| Compound | Case | Functional | Result |
|---|---|---|---|
| gaseous ScCp2(nPr) | - | PBE0-D3(BJ) | dipole moment of the molecule, μ 0.70 D; ε_HOMO -5.84 eV; theoretical frontier orbital energy gap 4.77 eV; ZPE correction to the electronic energy 685.0 kJ/mol; molar entropy under standard conditions of pressure, 298 K 492 J/(mol K); harmonic frequency of the mode with the highest IR intensity 804 1/cm |
| gaseous ZnH(C2H5) | - | ωB97X-D3(BJ) | μ_tot 0.54 D |
| gaseous AlCl2(dmae) | dmae: 2-dimethylaminoethoxo | PBE0-D3(BJ) | dipole moment of the molecule, μ 6.74 D; ε_HOMO -7.75 eV; theoretical frontier orbital energy gap 7.21 eV; ZPE correction to the electronic energy 394.5 kJ/mol; molar entropy under standard conditions of pressure, 298 K 432 J/(mol K); harmonic frequency of the mode with the highest IR intensity 561 1/cm |
| gaseous BaMe2 | name: dimethylbarium | ωB97M-V without VV10//ωB97X-D3(BJ) | μ_tot 7.10 D |
| gaseous TiHCl3 | name: trichlorohydridotitanium | ωB97M-V without VV10//ωB97X-D3(BJ) | μ_tot 0.06 D |
| gaseous [Mg(NCO)2]2 | - | PBE0-D3(BJ) | dipole moment of the molecule, μ 0.01 D; ε_HOMO -8.12 eV; theoretical frontier orbital energy gap 6.32 eV; ZPE correction to the electronic energy 146.9 kJ/mol; molar entropy under standard conditions of pressure, 298 K 530 J/(mol K); harmonic frequency of the mode with the highest IR intensity 2355 1/cm |
| gaseous PtI2 | name: platinum diiodide | ωB97M-V without VV10//ωB97X-D3(BJ) | μ_tot 0.00 D |
| gaseous MoCl4(NCMe) | name: (acetonitrile)tetrachloromolybdenum | ωB97M-V without VV10//ωB97X-D3(BJ) | μ_tot 9.40 D |